[r2SCAN] GaIn2AlP4 in P-42m: ΔE_f = -0.48 eV atom⁻¹
[PBEsol] CrTi2Zr2N5 in Immm: ΔE_f = -1.61 eV atom⁻¹
[PBEsol] NiIrTi2Si2 in P21/m (remark: doubtful: it includes the strain energy of another functional's geometry): ΔE_f = -0.95 eV atom⁻¹
[LAK] In3P2As in I-4m2 (remark: doubtful: it includes the strain energy of another functional's geometry): ΔE_f = -0.46 eV atom⁻¹
[PBE+D2] rhombohedral MoS2 (remark: doubtful: it includes the strain energy of another functional's geometry): ΔE_f = -0.91 eV atom⁻¹ [measured: MoS2 (P63/mmc): formation enthalpy = -64.96 kcal/mol, or -0.939 eV/atom]
[PW91] Al4Co3 in C2/m (remark: doubtful: it includes the strain energy of another functional's geometry): ΔE_f = -0.21 eV atom⁻¹
[PBEsol] ScSnSbTe4, 2D sheet: ΔE_f = -0.52 eV atom⁻¹
[PBE+D3(BJ)] Bi2MnSe2Te2 in R-3m: ΔE_f = -0.32 eV atom⁻¹
[SevenNet-0 (machine-learned potential)] InGaO3 in R3c: ΔE_f = -1.70 eV atom⁻¹
[LAK] BiSbSTe2 in Cm (remark: doubtful: it includes the strain energy of another functional's geometry): ΔE_f = -0.16 eV atom⁻¹
[r2SCAN] Pb2BiLa in P4/mmm: ΔE_f = -0.58 eV atom⁻¹
[PBE] MgSiO3 in C2/m: ΔE_f = -2.57 eV atom⁻¹ [measured: MgSiO3 (Pbca): formation enthalpy = -1546 kJ/mol (298 K)]
[r2SCAN] BiSbOS2, sheet: ΔE_f = -0.66 eV atom⁻¹
[r2SCAN] PtAl2Th in Cmcm: ΔE_f = -0.89 eV atom⁻¹
[r²SCAN+D3(BJ)] NbTaNa2O6 in R3: ΔE_f = -2.82 eV atom⁻¹
[PET-OMAD-S (machine-learned potential)] Ga2AlIn3N6 in Cm: ΔE_f = -0.37 eV atom⁻¹
[PBE+D3(BJ)] MoNbSe4 in Pmmn: ΔE_f = -0.76 eV atom⁻¹
[PBEsol] Cu3Sn in Pmmn: ΔE_f = 0.02 eV atom⁻¹ [measured: formation enthalpy = -32.8 kJ/mol (orthorhombic Cu3Ti type)]
[r2SCAN] MgHg2S3 in P3m1: ΔE_f = -0.67 eV atom⁻¹
[PBEsol] AlGa2Sb3 in C2221: ΔE_f = -0.12 eV atom⁻¹
[r2SCAN] ZrSiGeO6 in P2 (remark: doubtful: it includes the strain energy of another functional's geometry): ΔE_f = -2.72 eV atom⁻¹
[PBEsol] spinel CdY2Se4 in Fd-3m: ΔE_f = -1.51 eV atom⁻¹
[PBE+D3(BJ)] ReMo3S3Se2Te3 in Cm: ΔE_f = -0.52 eV atom⁻¹
[LDA+SOC] Bi2BrI5 in Cm, sheet, 1 layer (remark: doubtful: it includes the strain energy of another functional's geometry): ΔE_f = -0.74 eV atom⁻¹